Simulation summary

r²SCAN gives CsC8P in C2/m a formation energy of -0.05 eV per atom. r²SCAN predicts that AgBa2TaO6 in Fm-3m has a magnetic moment of 0.00 μB per atom. PBE predicts that KTiCrH7 in Cmme has a volume of 9.4 Å³ per atom. r²SCAN predicts that V16Ta5Zr3 in P-43m (remark: the magnetic order is undecided) has a largest atomic moment of 0.18 μB, a magnetisation of 0.12 T, a size of the spin polarisation at Fermi level of 8 % and a lead of parallel spins over the best other order of 1 meV per magnetic atom. PBEsol+DMFT at 600 K with a fixed double counting predicts that Fe4TiAs2 in P4_2/mnm (double counting: fixed, kelvin: 600) has a magnetic ions' share of the states at the poorer edge of the gap by DMFT, taken as 0 if there is no gap or a wide band sets it of 0.0 %. r²SCAN+rVV10 predicts that GdNaRb2F6 in I4/m has a theoretical least direct gap of 6.58 eV. r²SCAN+rVV10 gives CaCdSi in Pnma a volume of 22.2 Å³ per atom. r²SCAN+rVV10 predicts that RbTiC2O6 in P6_3/mmc has a density of 3.33 g/cm³ and a cohesive energy of 5.92 eV/atom.